Zn2SnO4 (P4122) with Ti on 6.25% of the Zn sites (1.5×10²¹ cm⁻³), periodic array of neutral dopants, site beside 6 O, at the undoped r2SCAN lattice, site symmetry 2, no spin-orbit coupling / DFT (r2SCAN) (remark: not checked against measurements) / second-lowest majority-spin Ti d conduction-band level, mean energy above the VBM 4.01 eV / minimum energy of the second-lowest majority-spin Ti d band within the conduction band, measured from the valence-band edge 3.84 eV / E_top of the second-lowest majority-spin Ti d conduction-band level − E_VBM 4.14 eV / occupation of the second-lowest majority-spin Ti d level in the CB 0.0 % / share on Ti of the second-lowest majority-spin Ti d level in the conduction band 79 %